Q: What does r²SCAN+rVV10 with HSE06 band edges give for the SrH2 (011)/CuGaSe2 (101) heterojunction?
A: The barrier height for holes going from SrH2 to CuGaSe2 is -1.55 eV and the barrier height for electrons going from CuGaSe2 to SrH2 is 1.30 eV.

Q: What does r²SCAN+rVV10 with HSE06 band edges give for R-3m RbSmO2(10-14) on Fd-3m Ge(111), fit 2 (remark: 4f levels left out)?
A: The barrier height for holes going from RbSmO2 to Ge is -2.55 eV and the barrier height for electrons going from Ge to RbSmO2 is 1.66 eV.

Q: What does r²SCAN+rVV10 with HSE06 band edges give for P-421m BaS3(001) on F-43m InP(110), fit 3?
A: The barrier height for holes going from BaS3 to InP is -0.704 eV and the barrier height for electrons going from InP to BaS3 is 0.366 eV.

Task: estimate the r²SCAN+rVV10 with HSE06 band edges result for the RuS2 (100)/LiCl (100) heterojunction.
Answer: barrier height for holes going from RuS2 to LiCl 2.37 eV and barrier height for electrons going from LiCl to RuS2 -3.78 eV

Task: estimate the r²SCAN+rVV10 with HSE06 band edges result for the RbNdSe2 (0001)/ZrS2 (0001) heterojunction (remark: 4f levels left out).
Answer: barrier height for holes going from RbNdSe2 to ZrS2 1.36 eV and barrier height for electrons going from ZrS2 to RbNdSe2 2.20 eV

Task: estimate the r²SCAN+rVV10 with HSE06 band edges result for the GdTaO4 (001)/Ta3N5 (110) heterojunction (remark: 4f levels left out).
Answer: barrier height for holes going from GdTaO4 to Ta3N5 -2.55 eV and barrier height for electrons going from Ta3N5 to GdTaO4 0.813 eV

Task: estimate the r²SCAN+rVV10 with HSE06 band edges result for Fm-3m CeO2(110) on Fm-3m K2Pt(110).
Answer: barrier height for holes going from CeO2 to K2Pt -1.66 eV and barrier height for electrons going from K2Pt to CeO2 -0.00410 eV

Task: estimate the r²SCAN+rVV10 with HSE06 band edges result for P63mc ZnO(0001)A on Pnma SrZnO2(001).
Answer: barrier height for holes going from ZnO to SrZnO2 -0.515 eV and barrier height for electrons going from SrZnO2 to ZnO -1.85 eV

Task: estimate the r²SCAN+rVV10 with HSE06 band edges result for the GdScO3 (001)/AlInP2 (100) [zincblende (110)] heterojunction (remark: 4f levels left out).
Answer: barrier height for holes going from GdScO3 to AlInP2 -2.30 eV and barrier height for electrons going from AlInP2 to GdScO3 1.79 eV

Q: What does r²SCAN+rVV10 with HSE06 band edges give for the Si (111)/BAs (110) heterojunction?
A: The barrier height for holes going from Si to BAs is 0.158 eV and the barrier height for electrons going from BAs to Si is -0.481 eV.

Q: What does r²SCAN+rVV10 with HSE06 band edges give for the ScPtSb (110)/HfSiO4 (101) heterojunction?
A: The barrier height for holes going from ScPtSb to HfSiO4 is 4.86 eV and the barrier height for electrons going from HfSiO4 to ScPtSb is -1.65 eV.

Q: What does r²SCAN+rVV10 with HSE06 band edges give for the Ca5P3O12F (0001)/Sr3P2O8 (0001) heterojunction?
A: The barrier height for holes going from Ca5P3O12F to Sr3P2O8 is -0.473 eV and the barrier height for electrons going from Sr3P2O8 to Ca5P3O12F is -0.464 eV.

Task: estimate the r²SCAN+rVV10 with HSE06 band edges result for Immm Rb2PtS2(011) on P-3m1 La2O3(0001).
Answer: barrier height for holes going from Rb2PtS2 to La2O3 2.11 eV and barrier height for electrons going from La2O3 to Rb2PtS2 -0.759 eV

Q: What does r²SCAN+rVV10 with HSE06 band edges give for Pnma Sr2Sn(100) on I-42d CuGaSe2(103)?
A: The barrier height for holes going from Sr2Sn to CuGaSe2 is 0.493 eV and the barrier height for electrons going from CuGaSe2 to Sr2Sn is -0.343 eV.

Q: What does r²SCAN+rVV10 with HSE06 band edges give for R-3m NaTlO2(10-14) on Fm-3m CaO(100)?
A: The barrier height for holes going from NaTlO2 to CaO is 0.127 eV and the barrier height for electrons going from CaO to NaTlO2 is -3.36 eV.

Q: What does r²SCAN+rVV10 with HSE06 band edges give for Fm-3m SnTe(100) on Fm-3m NaF(100)?
A: The barrier height for holes going from SnTe to NaF is 4.90 eV and the barrier height for electrons going from NaF to SnTe is -3.68 eV.